crystal, space group, system, method, remark, result, experiment
Ba3Ge6O12N2, P-3, -, r²SCAN, -, static dielectric constant 11.9, -
GaGeAsS, P3m1, -, HSE06+SOC, -, undoped Seebeck coefficient at 900 K -173 μV K⁻¹, -
Sr2PtSnO6, P21/c, -, r²SCAN, without LO-TO splitting, highest optical phonon frequency at Γ 727 cm-1, -
tetragonal lead(II) titanate, -, -, r²SCAN, -, ε_inf 5.94; lattice contribution to the static dielectric constant 34.2; refractive index (RI) 2.44; Δn 0.065; electronic zero-frequency reflectivity R(0) 0.175; clamped-ion polarisability 9.83 Å³ per formula unit, "electronic permittivity = 7 (300 K), refractive index = 2.75 (tetragonal, at 589 nm)"
L21 Fe2TaAl, -, 300 K, r²SCAN, -, phonon frequency at which cumulative κ_lat reaches 50% of the total 75 cm-1; phonon frequency at which cumulative κ_lat reaches 90% of the total 181 cm-1, -
YScIn2O6, R3, -, r²SCAN, -, band center of the strongest IR absorption 399 cm-1; infrared intensity IIR of the strongest IR-active phonon 3098 km/mol; summed IR intensity ΣI_IR 8643 km/mol; highest polar LO phonon frequency 641 cm-1, -
Ca3MgFe2(CO3)6, P-1, -, r2SCAN+U, -, ΔEf -2.18 eV/atom, -
LaB6, Pm-3m, -, r²SCAN, -, unscreened plasma energy ħω_pl 5.5 eV; r.m.s. band velocity at the Fermi level 1.02 ×10⁶ m/s; N_↑(EF) + N_↓(EF) 0.11 per eV per atom; electron-phonon coupling parameter λep 0.23; transport e-ph coupling strength (λtr) 0.24; phonon energy at which the cumulative transport electron-phonon coupling reaches half its total 14 meV, "plasma energy = 4.2 eV (single crystal, conduction electrons, free-electron part of permittivity zero, Kramers-Kronig of reflectivity), electron–phonon coupling constant = 0.33 (by McMillan's formula, from superconducting transition temperature)"